Simulation summary

formula & case & theory & remark & quadrupole coupling C_Q of ¹⁷O [MHz] \\
\hline
amorphous phase of InGaZnO$_{4}$ (270 K/ps quench) & O atom (bonded to 1 In and 2 Ga at 1.83 to 2.14 Å), quenched structure 5, no defects & HSE06 on r²SCAN geometries & such values missed their lab check; a learned potential made the glass & 6.74 \\